Crystal & System & Theory & Result \\
\hline
aqueous [Co(C2O4)(H2O)4] & octahedral, quartet, ligand bound by 2 carboxyl O; ligand, in any protonation state: oxalate & ωB97M-V/SMD//B3LYP-D4 with no outer waters & Wiberg bond order from Co to the ligand's carboxyl O 0.19; lowest Wiberg bond order from Co to water 0.14; highest Wiberg bond order from Co to water 0.15 \\
monocation [Co(C$_3$H$_6$NO$_2$)(H$_2$O)$_4$]⁺ in water solution & octahedral, quartet, ligand bound by 1 amine N and 1 carboxyl O; ligand, in any protonation state: β-alaninate & ωB97M-V/SMD//B3LYP-D4 with no outer waters & Wiberg bond order from Co to the ligand's carboxyl O 0.21; Wiberg bond order from Co to the ligand's amine N 0.23; Wiberg bond order from Co to water 0.14 \\
monocation [Co(C$_3$H$_5$O$_3$)(H$_2$O)$_5$]⁺ in water solution & octahedral, quartet, ligand bound by 1 carboxyl O, protonated at alcohol O; ligand, in any protonation state: L-lactate & ωB97M-V/SMD//B3LYP-D4 with no outer waters & Wiberg bond order from Co to the ligand's carboxyl O 0.19; lowest Wiberg bond order from Co to water 0.15; highest Wiberg bond order from Co to water 0.17 \\
monocation [Co(C$_6$H$_4$NO$_2$)(H$_2$O)$_4$]⁺ in water solution & octahedral, quartet, ligand bound by 1 carboxyl O and 1 ring N; ligand, in any protonation state: picolinate & ωB97M-V/SMD//B3LYP-D4 with no outer waters & Wiberg bond order from Co to the ligand's carboxyl O 0.19; Wiberg bond order from Co to the ligand's ring N 0.21; Wiberg bond order from Co to water 0.15 \\